Computed values

Task: estimate the PBEsol result for D022 NbPd3 (ε_biax = +1.6% in the (100) plane).
Answer: density of states within about 0.2 eV of the Fermi level 0.481 states/eV per atom and mean Fermi velocity 4.495 10⁵ m/s

Q: What does PBEsol give for tetragonal ordered AgCl0.8Br0.2 [I4/mmm]?
A: The hole mass (harmonic mean over directions) is 0.490 m_e, the shear modulus (Hill average) is 8.38 GPa, the Young's modulus (Hill average) is 23.93 GPa, the elastic constant C11 is 64.69 GPa and the elastic constant C12 is 54.30 GPa.

Task: estimate the PBEsol result for monoclinic iron cobalt palladium boride Fe2CoPdB4 [Pm].
Answer: formation energy -0.32 eV/atom

Task: estimate the r2SCAN result for rhombohedral Ti-Nb compound TiNb [R-3m] (remark: doubtful: it includes the strain energy of another functional's geometry).
Answer: formation energy 0.17 eV/atom

Task: estimate the PBE result for rhombohedral strontium scandium hafnium oxide SrSc2HfO6 [R32].
Answer: volume 13.0 Å³/atom

Q: What does PBE give for rhombohedral Pt-Co-Ni compound PtCoNi2 [R3m] (at the lattice parameters of PtPdNi2)?
A: The mean distance to the nearest neighbour is 2.584 Å and the mean distance from the Co site to its 12 nearest neighbours is 2.663 Å.

Measurements on CdTe (P63mc) find a density of 5.9 g/cm³ (wurtzite, 300 K) and a = 4.57, c = 7.47 Å (hexagonal).
Q: What does PBE give for wurtzite CdTe [P63mc]?
A: The density is 5.494 g/cm³, the mean distance to the nearest neighbour is 2.865 Å, the lattice constant a is 4.675 Å, the lattice constant c is 7.665 Å and the mean distance from the Te site to its 4 nearest neighbours is 2.867 Å.

Measurements on unstrained SnSe2 (CdI2 type, P-3m1) find a smallest direct gap of 1.97 eV (single crystal, 77 K, allowed direct transitions, optical absorption edge).
Task: estimate the GW (G₀W₀@PBE) result for 1T-SnSe2 [P-3m1] (-1.2% biaxial strain in the (0001) plane).
Answer: theoretical smallest direct gap 1.684 eV

When ZrO2 (monoclinic, P21/c) is measured, the density is 5.89 g/cm³ (298 K).
Task: estimate the r2SCAN result for rutile-type ZrO2 [P42/mnm].
Answer: density 5.293 g/cm³, mean distance to the nearest neighbour 2.106 Å, lattice constant a 4.870 Å, lattice constant c 3.260 Å and mean distance from the Zr site to its 6 nearest neighbours 2.108 Å

Task: estimate the PBE result for tetragonal yttrium scandium aluminum nitride YSc2AlN4 [I4/mmm].
Answer: volume 11.8 Å³/atom

Q: What does SCAN give for tetragonal Fe-Rh-Ir compound Fe5Rh4Ir [P4/m]?
A: The net magnetic moment is 2.20 μB/atom.

Q: What does LDA give for tetragonal lithium vanadium oxide LiVO2 [I4_1/amd] (ε_[110] = +2.4%, uniaxial)?
A: The net magnetic moment is 0.00 μB/atom.

Q: What does PBEsol give for ZrV2 [Fd-3m] (on the lattice of ZrFe2)?
A: The density of states within about 0.2 eV of the Fermi level is 1.328 states/eV per atom, the shear modulus (Hill average) is 38.71 GPa, the Young's modulus (Hill average) is 110.4 GPa, the elastic constant C11 is 312.5 GPa, the elastic constant C12 is 217.7 GPa and the elastic constant C44 is 33.80 GPa.

Task: estimate the SevenNet-l3i5 (machine-learned potential) result for cubic manganese disilicide [Fm-3m].
Answer: lowest optical phonon at the zone centre (negative if imaginary) 238.0 cm⁻¹

Q: What does r2SCAN give for alpha-molybdenum diboride (sheared by +0.75% between the [0001] and [11-20] axes)?
A: The density of states within about 0.2 eV of the Fermi level is 0.478 states/eV per atom, the mean Fermi velocity is 6.656 10⁵ m/s, the energy relative to the unstrained cell is 0.232 meV/atom and the shear stress is 1.154 GPa.

Task: estimate the CHGNet 0.3.0 (machine-learned potential) result for α-zirconium (sheared by +1.12% between the [0001] and [1-100] axes).
Answer: energy relative to the unstrained cell 0.075 meV/atom and shear stress 0.089 GPa